Computed values

Formula & Space group & System & Functional & Work function φ [eV] \\
\hline
Ni2 Te1 Y2(11-20) surface & P-6m2 & film thickness 8.0 Å & r²SCAN+rVV10 & 3.71 \\